Calculated properties

Y2Co3NiP4 (P-4m2) was studied in r²SCAN, where its yttrium 4d occupation number per atom equals 2.3, its cobalt 3d occupation number per atom equals 8.0, its occupied Co 3d band center relative to the Fermi level equals -2.22 eV, its nickel 3d occupation number per atom equals 8.9, its occupied Ni 3d band center relative to the Fermi level equals -2.39 eV and its phosphorus 3p occupation number per atom equals 3.7.
AuAgMgCa (F-43m) was studied in r²SCAN, where its enthalpy of formation equals -0.47 eV atom⁻¹.